{"formula": "N-for-O substitution with extra H near the interface of a-SiO2 capping a-InGaZnO4 (model 2)", "case": "at a depth of 3.5 Å in amorphous InGaZnO4 from interface 2", "xc": "HSE06", "remark": "one site in one model; not checked against measurements", "binding energy (positive if bound) relative to interstitial H 5.0 Å into the amorphous InGaZnO4 (Fermi level at the CBM of amorphous InGaZnO4) [eV]": 0.88}